Calculated properties

DFT (PBEsol) run on the Σ51 (117)[1-10] symmetric tilt grain boundary in rock-salt TiN (remark: not checked against measurements) finished: E_GB = 2.537 J m-2
r2SCAN on HSE06 geometries run on 4H-silicon carbide, C self-interstitial (C_i), 4H polytype, charge -1, spin 1/2, about Cs symmetry, nucleus: Si with 4 C at 1.78 to 1.90 Å, 1.78 Å from the atom with the most spin, the lower in isotropic coupling's size of 2 such (remark: the isotropic part lacks core polarization) finished: Si-29 contact hyperfine constant = 31.5 MHz, axial component b of the ²⁹Si hyperfine tensor (A∥ = a + 2b) = 0.59 MHz
PBE0-D3(BJ)//ωB97X-D3(BJ) run on gas-phase dissociative ionization e⁻ + GaH(OtBu) → Ga(OtBu)⁺ + H + 2 e⁻ (remark: not checked against measurements) finished: thermodynamic energy threshold E_thr at 0 K = 9.62 eV
ωB97M(2)//PBE0-D3(BJ) run on gas-phase reaction TeH → Te + H (remark: spin-orbit coupling is treated only roughly) finished: bond dissociation enthalpy, ΔH_298 = 274.5 kJ mol⁻¹
binary-encounter-Bethe (BEB) theory on Hartree-Fock orbitals with an ωB97M-V threshold run on gaseous IrMeF3, name: trifluoro(methyl)iridium (remark: not checked against measurements; Hartree-Fock's electronic state may differ from DFT's; a ground state's spin is unsure) finished: 12 eV total electron ionisation (EI) cross-section = 0.0369 Å², 15 eV total electron ionisation (EI) cross-section = 0.218 Å², 20 eV total electron ionisation (EI) cross-section = 1.41 Å², 30 eV total electron ionisation (EI) cross-section = 4.45 Å², 50 eV total electron ionisation (EI) cross-section = 7.67 Å², 70 eV total electron ionisation (EI) cross-section = 8.93 Å²
hybrid DFT (HSE06) run on alpha-quartz SiO2 (P3221), Al on Si's site next to interstitial Cu, charge -1, spin 1/2, about C2 symmetry, nucleus: O with 2 Si at 1.59 to 1.65 Å, 3.54 Å from the atom with the most spin, mean of 2 alike (remark: this charge is never the stable one) finished: spin-up minus spin-down p occupation in the atom's PAW sphere = 0.007 electrons
harmonic transition-state theory on r2SCAN+rVV10//rev-vdW-DF2 run on reaction Ru(PhEt)* → Ru* + PhEt* on Ru(10-15), PhEt: ethylbenzene (remark: the same calculation in rev-vdW-DF2 missed its lab check on barriers; the barrier may be too low, as DFT didn't follow the whole path) finished: log10(k_1/s⁻¹), forward step, T = 200 °C = 1.7, log10(k_1/s⁻¹), forward step, T = 300 °C = 3.6, log10(k_1/s⁻¹), forward step, T = 400 °C = 5.0, log₁₀(k_−1/s⁻¹), reverse step, per site with θ = 1 for each reacting adsorbate, T = 300 °C = 5.6
DFT (r2SCAN) run on amorphous In-Ga-Zn oxide (In:Ga:Zn = 10:1:1), In atom (bonded to 6 O; 3.44 Å from the defect) at interstitial H (charge -1; as a hydroxyl; nearest metals In at 2.6 Å, Ga at 2.7 Å, In at 2.7 Å, In at 3.1 Å and Zn at 3.2 Å) (remark: not checked against measurements; a learned potential made the glass; metals trap two of the electrons, and in HSE06 such forms are almost never as stable as charge +1; includes a lasting rearrangement of the glass; without the cell's charged background, about 0.2 eV higher per unit of positive charge; with the core hole its sign may differ) finished: initial-state In 1s core-level shift (CLS) from the mean In binding energy in the defect-free film = 0.14 eV, change in the atom's initial-state In 1s binding energy on introducing the defect = -0.23 eV
LAK on r2SCAN geometries run on amorphous oxide with a metal composition of In:Ga:Zn = 1:3:6, Ga atom (neighbours O at 1.83, 1.84 and 1.88 Å; nearest metal Ga at 2.78 Å; 1.69 Å from the defect) with the most spin in its sphere at an O vacancy (charge +1; the missing O was bonded to 2 Ga and 1 Zn; nearest metals Ga at 1.7 Å, Ga at 1.8 Å, Zn at 2.6 Å, Zn at 3.2 Å and Ga at 3.3 Å) (remark: a learned potential made the glass; this form is never the stable one in HSE06) finished: site-projected s spin magnetisation (PAW sphere) = 0.044 electrons, on-site p spin magnetisation within the PAW radius = 0.080 electrons, l = 2 spin population in the atom's PAW augmentation sphere = 0.013 electrons
optB88-vdW//rev-vdW-DF2 run on reaction C2H6* → 2 CH3* on Si-terminated tetragonal MoSi2(112) (remark: the same calculation in rev-vdW-DF2 missed its lab check) finished: barrier height from the adsorbed reactant to the transition state = 2.15 eV, TS energy vs. gas-phase reactant = 1.86 eV
RPBE on r2SCAN+rVV10 geometries run on one Li atom on a free-standing pristine WS2 monolayer with the trigonal prismatic 1H structure (remark: not checked against measurements) finished: penetration barrier through the sheet from the landing site = 4.69 eV
scalar-relativistic MP2 run on tin–mercury neutral-atom pair in isolation, lowest electronic state found, relative to the separated-atom limit (remark: not checked against measurements) finished: interaction energy at a separation of 0.9 Å = 529.2 eV, interaction energy at a separation of 1 Å = 338.0 eV, interaction energy at a separation of 1.1 Å = 220.3 eV, interaction energy at a separation of 1.2 Å = 144.1 eV, interaction energy at a separation of 1.3 Å = 93.33 eV, interaction energy at a separation of 1.4 Å = 60.24 eV
LAK on r2SCAN geometries run on amorphous In-Ga oxide (In:Ga = 3:1), O atom (bonded to 3 In; 2.85 Å from the defect) at an O vacancy holding two H (charge +2; as one H on metal and a hydroxyl; the missing O was bonded to 1 In and 2 Ga; nearest metals Ga at 1.7 Å, Ga at 2.2 Å, In at 2.4 Å, In at 3.2 Å and Ga at 3.4 Å) (remark: such values missed their lab check; a learned potential made the glass; includes a lasting rearrangement of the glass) finished: nuclear quadrupole coupling constant C_Q of ¹⁷O = 5.02 MHz
scalar-relativistic r2SCAN run on gallium–molybdenum neutral-atom pair in isolation, lowest-energy state found, ratio of the interatomic potential to the unscreened nuclear repulsion (remark: not checked against measurements) finished: screening function φ(2.2 Å) = -7.11e-05, screening function φ(2.4 Å) = -0.000129
r2SCAN+rVV10 run on bare Mo(110) surface, Cl atom (bonded to 3 Mo of the surface; one of 2 alike) of reacted TiCl4 (split into Cl2Ti (on Mo) and 2 × Cl (on Mo)), at a coverage of 0.89/nm² (remark: other products may be lower) finished: minimum Cl–Mo bond distance to the substrate = 2.51 angstrom, length of the longest bond from chlorine to surface molybdenum = 2.58 angstrom, height z (z = 0 at the top heavy atom of the adsorbate-free surface) = 1.9 angstrom
HSE06 on r2SCAN geometries run on amorphous In-Zn oxide (In:Zn = 1:3), O atom (neighbours Zn at 1.94 Å (which has 4 O), Zn at 1.98 Å (4 O), Zn at 1.99 Å (5 O), Zn at 2.15 Å (4 O); 3.55 Å from the defect) at an O vacancy (charge 0; the missing O was bonded to 4 Zn; nearest metals Zn at 1.5 Å, Zn at 1.9 Å, Zn at 2.2 Å, Zn at 2.3 Å and Zn at 3.3 Å) (remark: such values missed their lab check; a learned potential made the glass; includes a lasting rearrangement of the glass) finished: nuclear quadrupole coupling constant C_Q of ¹⁷O = -2.99 MHz, EFG asymmetry parameter η = 0.87
transition-state theory on rev-vdW-DF2//r2SCAN+rVV10 run on pristine W(110), tetraisopropoxohafnium adsorbed on a full inhibitor layer of (dimethylamino)trimethylsilane (bound by SiMe3(NMe2) → SiC5H14N* + ½ H2; 2.0 per nm²), less one molecule per cell,, simulation cell cross-section 1.48 nm² (remark: not checked against measurements; with estimated vibrations) finished: activation energy for molecular desorption from the Arrhenius equation at 250 °C = 0.94 eV, 150 °C rate constant for desorption as the intact molecule, as log10(k/s⁻¹) = 8.6, 250 °C rate constant for desorption as the intact molecule, as log10(k/s⁻¹) = 10.8, 350 °C rate constant for desorption as the intact molecule, as log10(k/s⁻¹) = 12.2
DFT (r2SCAN) run on amorphous InGaZnO4 of low density (4.75 g/cm³), Zn atom (bonded to 4 O; 3.49 Å from the defect) at an O vacancy holding two H (charge +2; as one H on metal and a hydroxyl; the missing O was bonded to 2 In, 1 Ga and 1 Zn; nearest metals Ga at 1.9 Å, In at 2.2 Å, In at 2.6 Å, Zn at 2.6 Å and Zn at 3.5 Å) (remark: not checked against measurements; a learned potential made the glass; without the cell's charged background, about 0.2 eV higher per unit of positive charge; with the core hole its sign may differ) finished: initial-state Zn 1s core-level shift (CLS) from the mean Zn binding energy in the defect-free film = 0.47 eV, change in the atom's initial-state Zn 1s binding energy on introducing the defect = 0.10 eV
DD-PBE0 on HSE06 geometries run on diamond cubic Si (Fd-3m), Mn on Si's site, charge 0, spin 3/2, about C3v symmetry, nucleus: Mn with 4 Si at 2.42 to 2.48 Å, part of the defect and with the most spin (remark: not checked against measurements; may be spin-contaminated; rough, as it's sensitive to the k-mesh) finished: e²Qq/h (⁵⁵Mn) = -67.9 MHz
ωB97M-V without VV10//ωB97X-D3(BJ) run on gaseous AlH(nPr), name: hydrido(propyl)aluminium (remark: not checked against measurements) finished: isotropic static electronic polarizability = 12.0 Å³
r2SCAN+rVV10 run on M-phase (P21/c) Hf0.5Zr0.5O2 (010) film with 6 layers of metal ions and vacuum on both sides, 1 NH3 adsorbed on each side of the slab per 27 Å² cell, alternating Hf and Zr cation planes (remark: not checked against measurements; sensitive to the arrangement of H) finished: mean cation Bader charge Q_B in cation layer 1 from the higher-vacuum-level side = 2.62 e, mean cation Bader charge Q_B in cation layer 2 from the higher-vacuum-level side = 2.66 e, mean cation Bader charge Q_B in cation layer 3 from the higher-vacuum-level side = 2.66 e, mean cation Bader charge Q_B in cation layer 4 from the higher-vacuum-level side = 2.66 e, mean cation Bader charge Q_B in cation layer 5 from the higher-vacuum-level side = 2.66 e, mean cation Bader charge Q_B in cation layer 6 from the higher-vacuum-level side = 2.61 e
r2SCAN+rVV10 run on MoOCl4 bound to hydroxylated monoclinic HfO2(-111), areal OH densities: terminal 2.3/nm², bridging 2.3/nm², 0.76 intact molecules per nm² (remark: partly dissociated, with a bond stretched by over 18%; a bond of the surface opens) finished: shortest bond from adsorbate Cl to surface Hf = 2.56 angstrom, shortest bond from adsorbate Mo to surface O = 1.83 angstrom, maximum change in Mo–Cl bond length upon adsorption = 0.482 angstrom, maximum change in Mo–O bond length upon adsorption = 0.016 angstrom
scalar-relativistic r2SCAN run on gallium–lutetium neutral-atom pair in isolation, lowest unrestricted SCF solution located finished: spin-squared expectation value ⟨S²⟩ at 0.35 Å = 2.30, spin-squared expectation value ⟨S²⟩ at 0.4 Å = 2.04, spin-squared expectation value ⟨S²⟩ at 0.45 Å = 2.01, spin-squared expectation value ⟨S²⟩ at 0.5 Å = 2.01, spin-squared expectation value ⟨S²⟩ at 0.6 Å = 6.01, spin-squared expectation value ⟨S²⟩ at 0.7 Å = 6.02
hybrid DFT (HSE06) run on Sr2GeN2 (Cmce, orthorhombic), crystal structure from r²SCAN, cell edges a, b, c in order of increasing length (remark: its Fermi surface is small, so slight doping could change this greatly; this method found a gap on its coarse mesh, which may be false) finished: ballistic conductance per unit area across the (111) plane = 0.0152 ×10¹⁵ S/m²